diamond cubic Si [Fd-3m], interstitial vanadium (V, which isn't a vacancy), charge +1, spin 2, about D2d symmetry, nucleus: Si with 4 Si at 2.35 to 2.42 Å and 1 V at 2.75 Å, 2.75 Å from the atom with the most spin, mean of 2 alike / r2SCAN on HSE06 geometries (remark: the ground state is unsure; the isotropic part lacks core polarization) / isotropic ²⁹Si hyperfine coupling a: 0.02 MHz / axial ²⁹Si hyperfine coupling b (A∥ = a + 2b): -2.42 MHz
4H-SiC [P63mc], Mg on Si's site, 4H polytype, charge +1, spin 3/2, on the quasi-cubic site of Si, about C3v symmetry, nucleus: Si with 4 C at 1.88 to 1.89 Å, 2.93 Å from the atom with the most spin / DD-PBE0 on HSE06 geometries (remark: the isotropic part lacks core polarization) / isotropic ²⁹Si hyperfine coupling a: -2.35 MHz / axial ²⁹Si hyperfine coupling b (A∥ = a + 2b): -0.17 MHz
β-Si3N4 [#176], tantalum interstitial, charge +1, spin 1, about S6 symmetry, nucleus: Si with 4 N at 1.72 to 1.76 Å, 3.48 Å from the atom with the most spin, mean of 6 alike / PBEsol on HSE06 geometries (remark: the isotropic part lacks core polarization) / isotropic ²⁹Si hyperfine coupling a: -8.01 MHz / axial ²⁹Si hyperfine coupling b (A∥ = a + 2b): -0.42 MHz